DFT results

Formula	Space group	Case	Method	Remark	N(E) within ~0.2 eV of EF [states/eV per atom]
MgLaSn	I4/mmm	-	WC	doubtful: the average over energy may be far from the value at the Fermi level itself, and can even change the other way	0.538
titanium cadmium nitride (Ti2CdN)	No. 63	on the lattice of Zr2CdN	DFT-PBEsol	-	0.758